CsCl-type RuAl(110) / about 10 Å of melt-quenched Ta2N / CsCl-type RuAl(110) junction, mean of 3 small samples, listed from the bottom up, close-packed rows parallel; r2SCAN (remark: this method missed its lab check; a learned potential made the glass; the film has at least partly crystallized; it has moments that may be an artifact); unrelaxed work of separation at the weakest rigid cut: 4.29 J m-2; relaxed work of separation at the weakest rigid cut: 4.13 J m-2
bcc Mo(110) / about 10 Å of melt-quenched Ta / bcc Mo(110) junction, the lowest in energy of 2 small samples, listed from the bottom up, close-packed rows parallel; r2SCAN (remark: this method missed its lab check; a learned potential made the glass; the film has at least partly crystallized; it has moments that may be an artifact); unrelaxed work of separation at the weakest rigid cut: 4.95 J m-2; relaxed work of separation at the weakest rigid cut: 4.64 J m-2; rigid work of separation (between the lower Mo and the Ta): 6.00 J/m²; rigid work of separation (between the Ta and the upper Mo): 6.04 J/m²
the hcp Ru(0001) / about 10 Å of melt-quenched TiN / hcp Ru(0001) junction, mean of 3 small samples, listed from the bottom up, close-packed rows parallel; r2SCAN (remark: this method missed its lab check; a learned potential made the glass); unrelaxed work of separation at the weakest rigid cut: 3.80 J m-2; relaxed work of separation at the weakest rigid cut: 2.40 J m-2
NbC (Fm-3m, No. 225), decohesion between adjacent (211) planes, a cut that shares one atomic plane's atoms between the two sides, with C outermost on one side and Nb on the other; RPBE on rescaled r2SCAN geometries (remark: not checked against measurements; may be of another magnetic state; this cut was chosen for its relaxed work, and a flat one may break fewer bonds); rigid W_sep (both faces together, unrelaxed): 7.33 J m-2; ideal cleavage strength (rigid separation, estimated at the opening where the r2SCAN stress peaks): 49.0 GPa
fcc Rh(111) / melt-quenched TaN (≈ 5 Å) / fcc Rh(111) trilayer, the lowest in energy of 3 small samples, listed from the bottom up, close-packed rows parallel, the two leads aligned; r2SCAN (remark: this method missed its lab check; a learned potential made the glass; it has moments that may be an artifact); unrelaxed work of separation at the weakest rigid cut: 3.65 J m-2; relaxed work of separation at the weakest rigid cut: 3.47 J m-2; rigid W_sep of the interface between lower Rh and TaN: 5.67 J m-2; rigid W_sep between the TaN and the upper Rh: 4.93 J m-2
CsCl-type RuAl(110) / about 5 Å of melt-quenched TaN / CsCl-type RuAl(110) junction, mean of 3 small samples, listed from the bottom up, close-packed rows parallel; r2SCAN (remark: this method missed its lab check; a learned potential made the glass; the film has reacted with the leads; it has moments that may be an artifact); unrelaxed work of separation at the weakest rigid cut: 4.23 J m-2; relaxed work of separation at the weakest rigid cut: 2.91 J m-2
Mo/W2N/Mo trilayer of bcc Mo(110) and approximately 10 Å of W2N quenched from the melt, mean of 3 small samples, listed from the bottom up, close-packed rows parallel; r2SCAN (remark: this method missed its lab check; a learned potential made the glass; the film has reacted with the leads); unrelaxed work of separation at the weakest rigid cut: 5.05 J m-2; relaxed work of separation at the weakest rigid cut: 3.50 J m-2
MnP-type NiSi(010) / about 10 Å of melt-quenched TaN / MnP-type NiSi(010) junction, the lowest in energy of 3 small samples, listed from the bottom up, close-packed rows parallel; RPBE (remark: the same calculation in r2SCAN missed its lab check; a learned potential made the glass); unrelaxed work of separation at the weakest rigid cut: 2.87 J m-2; relaxed work of separation at the weakest rigid cut: 1.86 J m-2; rigid work of separation (between the lower NiSi and the TaN): 3.48 J/m²; rigid work of separation (between the TaN and the upper NiSi): 2.87 J/m²
bcc Mo(110) / about 7 Å of melt-quenched MoO2 / fcc Cu(111) junction, the lowest in energy of 3 small samples, listed from the bottom up, matched at 11:14 surface cells, strained by up to 1.7%, each crystal's close-packed rows turned from the last one's by 4°; RPBE (remark: the same calculation in r2SCAN missed its lab check; a learned potential made the glass; the film has reacted with the leads); unrelaxed work of separation at the weakest rigid cut: 0.95 J m-2; relaxed work of separation at the weakest rigid cut: 0.62 J m-2; rigid W_sep of the interface between lower Mo and MoO2: 8.04 J m-2; rigid W_sep between the MoO2 and the upper Cu: 0.95 J m-2
fcc Ir(111) / melt-quenched TiN (≈ 15 Å) / fcc Ir(111) trilayer, the lowest in energy of 3 small samples, listed from the bottom up, close-packed rows parallel, the two leads aligned; r2SCAN (remark: this method missed its lab check; a learned potential made the glass); unrelaxed work of separation at the weakest rigid cut: 3.95 J m-2; relaxed work of separation at the weakest rigid cut: 3.31 J m-2; rigid W_sep of the interface between lower Ir and TiN: 5.48 J m-2; rigid W_sep between the TiN and the upper Ir: 4.50 J m-2
Al-terminated θ-CuAl2(110) / about 5 Å of melt-quenched TiN / Al-terminated θ-CuAl2(110) junction, mean of 3 small samples, listed from the bottom up, close-packed rows parallel; r2SCAN (remark: this method missed its lab check; a learned potential made the glass; the film has reacted with the leads); unrelaxed work of separation at the weakest rigid cut: 2.44 J m-2; relaxed work of separation at the weakest rigid cut: 2.30 J m-2
fcc Rh(111) / melt-quenched TiN (≈ 10 Å) / fcc Rh(111) trilayer, the lowest in energy of 3 small samples, listed from the bottom up, close-packed rows parallel, the two leads twinned; RPBE (remark: the same calculation in r2SCAN missed its lab check; a learned potential made the glass; the film is partly ordered); unrelaxed work of separation at the weakest rigid cut: 2.85 J m-2; relaxed work of separation at the weakest rigid cut: 2.35 J m-2; rigid W_sep of the interface between lower Rh and TiN: 4.44 J m-2; rigid W_sep between the TiN and the upper Rh: 3.41 J m-2